PBE run on ZnMg2O3 [No. 71], +2% (010) biaxial strain, out-of-plane dimension fixed finished: frequency of the lowest Γ-point optical mode (negative values denote imaginary frequencies) = 117.7 cm-1, mean electronic dielectric constant ε∞ = 3.912
MACE-MPA-0 (machine-learned potential) run on CdHgSeTe [I-4m2] finished: frequency of the lowest Γ-point optical mode (negative values denote imaginary frequencies) = 11.39 cm-1
optB88-vdW run on ordered Hf0.25Zr0.75Se2 [No. 164] finished: frequency of the lowest Γ-point optical mode (negative values denote imaginary frequencies) = 56.62 cm-1
PET-OMAD-S (machine-learned potential) run on CaInAs [P-62m], on the lattice of CaAgAs finished: frequency of the lowest Γ-point optical mode (negative values denote imaginary frequencies) = -57.55 cm-1
PBE run on copper(I) hydride [No. 186], +2% (10-10) biaxial strain finished: frequency of the lowest Γ-point optical mode (negative values denote imaginary frequencies) = 82.79 cm-1
r²SCAN run on cubic barium silicide finished: frequency of the lowest Γ-point optical mode (negative values denote imaginary frequencies) = 58.71 cm-1
GFN1-xTB (tight binding) run on gallium(III) phosphide, +1.6% (001) biaxial strain finished: frequency of the lowest Γ-point optical mode (negative values denote imaginary frequencies) = 290.6 cm-1
PBEsol run on wurtzite AlP [P63mc] finished: frequency of the lowest Γ-point optical mode (negative values denote imaginary frequencies) = 97.84 cm-1, mean electronic dielectric constant ε∞ = 8.409, n∞ (orientational average) = 2.900, Δn (ne − no) = 0.064 [measured: AlP (cubic, F-43m): electronic permittivity 7.4; AlP (zincblende, F-43m): refractive index 3 (300 K)]